Computed values

Calculations on PdSeS (P213) with optB86b-vdW (remark: doubtful: it includes the strain energy of another functional's geometry) yield an alloy formation enthalpy from the Pa-3 parent compounds PdSe2 and PdS2 of 18.01 meV atom⁻¹.
With PET-OMat-S (machine-learned potential), we obtain for ordered PdSe0.75S1.25 (R3, No. 146) (remark: doubtful: the cell and its end members may not have kept one structure) an alloy formation enthalpy from the Pa-3 parent compounds PdSe2 and PdS2 of 15.59 meV atom⁻¹.
Calculations on Pd4Se5S3 (R3) with DFT (PBE) (remark: doubtful: the cell and its end members may not have kept one structure) yield an alloy formation enthalpy from the Pa-3 parent compounds PdSe2 and PdS2 of 18.79 meV atom⁻¹.